First-principles data

Compound, Method, Remark, Result
P6/mmm NdGa2(10-12) on Fd-3m ZnRh2O4(100), r2SCAN+rVV10, -, shortest interatomic distance across the interface 2.00 Å; interface dipole potential -2.33 eV
W (110) deposited on LaAlO3 (10−10), r2SCAN+rVV10, -, separation between the metal and substrate slabs 1.49 Å
crystalline Hf3W on amorphous Al2O3 with 7 O/nm² between them, r2SCAN with HSE06 band edges, a learned potential made the glass; doubtful, hole injection barrier 5.279 eV
"largely disordered BeTa electrode on a-Al2O3, interfacial oxygen 7 nm⁻²", r2SCAN with HSE06 band edges, a learned potential made the glass; doubtful, hole injection barrier 4.614 eV
"a-SiO2/largely crystalline HfO2 with a dipole layer of mixed oxide, 75% Tb plus 25% Mg", r2SCAN, a learned potential made the glass, "Vt shift -0.389 V; thickness increase 2.317 Å; energy relative to the crystalline oxide, normalised per cation -0.027 eV"
P4/mmm TaRu (110)/P63/mmc C (0001) junction, r2SCAN+rVV10, -, interface separation energy 0.90 J/m^2; shortest interatomic distance across the interface 2.30 Å; work function difference (TaRu minus C) 0.45 eV
Ir (111) deposited on Sn-terminated CaSnO3 (010), r2SCAN+rVV10, -, separation between the metal and substrate slabs 2.02 Å
R3c LiNbO3(11-20) on C2/m Zn2V2O7(111), r2SCAN+rVV10, -, interface separation energy 1.48 J/m^2; shortest interatomic distance across the interface 1.97 Å; interface dipole potential -0.03 eV
I-42m Cu2CdGeTe4 (001)/P42/mnm GeO2 (100) interface, r2SCAN+rVV10 with HSE06 band edges, -, valence band offset Ev(Cu2CdGeTe4) − Ev(GeO2) 3.80 eV; conduction band offset Ec(Cu2CdGeTe4) − Ec(GeO2) 0.57 eV
F-43m CdTe (110)/C2/m HgCdO2 (100) interface, r2SCAN+rVV10 with HSE06 band edges, -, valence band offset Ev(CdTe) − Ev(HgCdO2) 1.32 eV; conduction band offset Ec(CdTe) − Ec(HgCdO2) 0.76 eV
Ti3Pt contact to O-terminated diamond (111), r2SCAN, -, interfacial energy σ -6.12 J/m^2
Tl3Zn electrode on a-SiO2, r2SCAN, a learned potential made the glass, eWF 3.807 eV; work function Φ of the detached electrode 3.542 eV; unrelaxed work of separation 0.179 J/m^2
P6/mmm VB2 (10-12)/Fm-3m TiN (100) junction, r2SCAN+rVV10, -, interface separation energy 3.49 J/m^2; shortest interatomic distance across the interface 1.97 Å; work function difference (VB2 minus TiN) 1.05 eV
F-43m BeTe(110) on Fd-3m Si(110), r2SCAN+rVV10, -, interface separation work (W_sep) 1.98 J/m^2; shortest interatomic distance across the interface 2.20 Å; interface dipole energy -0.62 eV
Ag(111) on VN(001) (rock salt structure), r2SCAN+rVV10, -, "work of interfacial separation per unit area 1.39 J/m^2; min(W_sep, 2γ_metal) 1.39 J/m^2; angle of contact 83 degrees; separation between the metal and substrate slabs 2.50 Å"
P2/c ScTaO4 (010)/P-3m1 Rb2PtC2 (11-20) interface, r2SCAN+rVV10 with HSE06 band edges, -, valence band offset Ev(ScTaO4) − Ev(Rb2PtC2) -3.57 eV; conduction band offset Ec(ScTaO4) − Ec(Rb2PtC2) 0.73 eV